[TASK] oxygen vacancy with an added hydrogen atom near the interface of HfO2 deposited on GaN(0001), 0.8 Å from the Ga-face GaN (0001) interface (interface 1) into the amorphous HfO2 (remark: one site in one model; a metastable level in HSE06; the glass itself may hold the carrier; the passivant doesn't stay bonded at the defect; includes a wider rearrangement of the stack; the same calculation in HSE06 missed its lab check): thermodynamic charge transition level ε(+2/+1) referenced to the GaN valence band maximum = 0.08 eV
[DD-PBE0 on HSE06 geometries] alpha-Ge, Bi at a substitutional site adjacent to a Ge vacancy, at the measured lattice, charge -2, spin 1/2, about Cs symmetry, nucleus: Ge with 4 Ge at 2.45 to 2.46 Å, 4.24 Å from the atom with the most spin, mean of 2 alike (remark: probably depends on the cell's size; sensitive to the k-mesh; the isotropic part lacks core polarization): isotropic hyperfine coupling A_iso of the ⁷³Ge nucleus = -2.95 MHz, uniaxial part (A∥ − A_iso)/2 of the Ge-73 hyperfine tensor = -1.07 MHz
[hybrid DFT (HSE06)] rutile GeO2 (P42/mnm), Tc replacing Ge, charge +1, spin 1, about C2h symmetry, nucleus: Ge with 6 O at 1.85 to 1.91 Å, 3.48 Å from the atom with the most spin, mean of 4 alike (remark: the ground state is unsure): ⁷³Ge NQCC (eQV_zz/h) = 15.3 MHz, asymmetry parameter η = 0.24, Voronoi spin population of the atom = 0.003 electrons, local s-channel spin population (PAW-sphere projection) = 0.001 electrons, N_p↑ − N_p↓ in the atom's PAW sphere = 0.002 electrons, d contribution to the site's PAW-sphere spin magnetisation = 0.001 electrons
[LAK on r2SCAN geometries] amorphous multicomponent oxide with In, Ga and Zn cations in a mole ratio of 1:4:1, O atom (bonded to 3 Ga; 2.67 Å from the defect) at interstitial H (charge -1; as a hydroxyl; nearest metals Zn at 2.4 Å, Ga at 2.4 Å, Ga at 2.4 Å, Ga at 2.5 Å and Ga at 2.7 Å) (remark: such values missed their lab check; a learned potential made the glass; metals trap two of the electrons, and in HSE06 such forms are almost never as stable as charge +1; includes a lasting rearrangement of the glass): ¹⁷O quadrupole coupling constant (C_Q) = 4.49 MHz
[RPBE] CuI (F-43m), tensile axis ∥ [100], all other σ_ij = 0: true axial stress σ_t under 1% tensile strain = 0.23 GPa, true axial stress σ_t under 2.5% tensile strain = 0.59 GPa, true axial stress σ_t under 5% tensile strain = 1.20 GPa, true axial stress σ_t under 7.5% tensile strain = 1.87 GPa, true axial stress σ_t under 10% tensile strain = 2.53 GPa, true axial stress σ_t under 12.5% tensile strain = 3.20 GPa
[hybrid DFT (HSE06)] ordered Hf0.5Zr0.5O2 (Pc), F replacing O adjacent to Y replacing Hf, polar orthorhombic phase, Hf and Zr in alternate (001) planes, charge +1, spin 1/2, on the O site with 2 Hf and 1 Zr at a mean 2.11 Å, about C1 symmetry, nucleus: Zr with 7 O at 2.05 to 2.24 Å, 2.17 Å from the atom with the most spin (remark: a lower, rearranged state exists; the isotropic part is numerically unsure by about 3 MHz; the isotropic part lacks core polarization): ⁹¹Zr hyperfine interaction tensor eigenvalue closest to zero = 10.6 MHz, A(⁹¹Zr) principal value (middle in magnitude) = 12.0 MHz, ⁹¹Zr principal hyperfine coupling constant of largest magnitude = 12.9 MHz
[optB88-vdW//rev-vdW-DF2] NHN* → N2* + H* on Pt(111) (remark: not checked against measurements): surface reaction energy ΔE, each adsorbate in its own cell = -0.96 eV
[r2SCAN+rVV10] α-cristobalite SiO2(101) with 4.9 single silanols per nm², band of the symmetric Hf-O stretch of O bonded to C and Hf (mixed with the O-C stretch of CH3 bonded to O; one mode per cell) at the reacting site after the step O-Hf(OMe)3* + H2S → O-Hf(OMe)2(SH)* + MeOH (earlier: Hf(OMe)4 monomer binds at O-H and loses OMe as MeOH), 1.6 nm² cell (remark: such values missed their lab check in r2SCAN+rVV10; the product may have lower forms; less sure, as it couples to atoms that were held): harmonic wavenumber = 502 1/cm, harmonic vibrational frequency upon H-to-D isotopic substitution = 480 1/cm